First-principles data

Q: What does r2SCAN + SOC give for holes in Sr3CaO4 (Cmmm)?
A: The maximum S²σ/τ at 300 K is 42 ×10¹⁰ W/(m K² s), the maximum S²σ/τ at 600 K is 94 ×10¹⁰ W/(m K² s) and the maximum S²σ/τ at 900 K is 120 ×10¹⁰ W/(m K² s).

Task: estimate the r2SCAN+U result for ZnNiTiO4 (Imma) (at 600 K).
Answer: lattice contribution to the thermal conductivity parallel to a 5.0 W/(m·K), lattice thermal conductivity κ_l in the b direction 7.2 W/(m·K) and lattice thermal conductivity κ_l in the c direction 4.6 W/(m·K)

Task: estimate the r2SCAN+rVV10 result for MgInGaSe4 (I-4) (at 300 K).
Answer: intragranular κ_lat along the a axis (grain size 100 nm) 2.3 W/(m·K), b-axis κ_ph within one 100 nm crystallite 2.3 W/(m·K) and c-axis κ_ph within one 100 nm crystallite 3.5 W/(m·K)

Q: What does DFT-r2SCAN give for colquiriite-type lithium strontium hexafluoroaluminate?
A: The static dielectric constant κ is 6.7.

Task: estimate the DFT-r2SCAN result for Al2O3 (aluminum(III) oxide) (Pbca) (at 300 K).
Answer: lattice component of thermal conductivity (κ_l) 20 W/(m·K), isotope-pure lattice thermal conductivity (LTC) 20 W/(m·K), lattice thermal conductivity at a grain size of 100 nm 13 W/(m·K), lattice thermal diffusivity α_L 6.3 mm²/s, C_V per unit volume 3.13 MJ/(m³ K) and anharmonic phonon linewidth as a percentage of phonon frequency (weighted by heat capacity) 0.83
Experimentally, Al2O3 (corundum (sapphire), R-3c) has a thermal conductivity of 36 W/(m K) (298 K).

Task: estimate the r2SCAN+rVV10 result for CaSnS2 (P21/m).
Answer: calcium phonon band centre 181 cm^-1, tin phonon band centre 86 cm^-1 and sulfur phonon band centre 201 cm^-1

Task: estimate the r2SCAN + SOC result for holes in RbAuF6 (R-3) (remark: The holes are so heavy that they may hop rather than move in bands, which the calculation assumes).
Answer: maximum S²σ/τ at 300 K 4.7 ×10¹⁰ W/(m K² s), maximum S²σ/τ at 600 K 3.2 ×10¹⁰ W/(m K² s) and maximum S²σ/τ at 900 K 2.5 ×10¹⁰ W/(m K² s)

Q: What does DFT-r2SCAN give for GdZnAsO (P4/nmm) (at 300 K)?
A: The frequency at 50% cumulative lattice thermal conductivity is 61 cm^-1 and the frequency at 90% cumulative lattice thermal conductivity is 367 cm^-1.

Task: estimate the r2SCAN + SOC result for Sr3CrN3 (P6_3/m) (remark: The undoped crystal's own electrons and holes change the coefficient by 10 μV/K or more up to 10²⁰ per cm³ at 300 K, up to 10²¹ at 600 K and up to 10²¹ at 900 K, and the second set's often at heavier doping and lower temperature too. Those values, of which some even have their sign reversed, hang on the overlap, and on giving electrons and holes the same relaxation time. r2SCAN can close a real gap. HSE06 gives these bands no gap).
Answer: thermoelectric power of the undoped crystal at 300 K with density-of-states scattering -5 μV K⁻¹, thermoelectric power of the undoped crystal at 600 K with density-of-states scattering -9 μV K⁻¹ and thermoelectric power of the undoped crystal at 900 K with density-of-states scattering -8 μV K⁻¹

Task: estimate the r2SCAN+rVV10 result for Ag2MnSnTe4 (I-42m).
Answer: root-mean-square displacement of Ag along one axis at 0 K 0.055 Å, root-mean-square displacement of Mn along one axis at 0 K 0.055 Å, root-mean-square displacement of Sn along one axis at 0 K 0.042 Å and root-mean-square displacement of Te along one axis at 0 K 0.044 Å

Q: What does r2SCAN and r2SCAN+rVV10 give for ZnGa2Te3Se (P1)?
A: The largest component of the Pockels tensor is 6.42 pm/V, the maximum electro-optic figure of merit n³r is 164 pm/V and the maximum electro-optic figure of merit n³r/ε (ε along the field) is 14.4 pm/V.

Q: What does DFT-r2SCAN give for Cu3Au-type Ni3Sn?
A: The Drude plasma frequency is 1.7 eV, the v_F,rms is 0.14 ×10⁶ m/s, the logarithmic average phonon frequency ω_log is 14 meV, the root-mean-square phonon energy ħω_2 weighted by electron–phonon coupling is 18 meV, the EPC constant λ × second moment of the phonon energy ⟨ω²⟩ is 32 meV² and the phonon energy at 50% of the integrated e-ph coupling strength λ is 17 meV.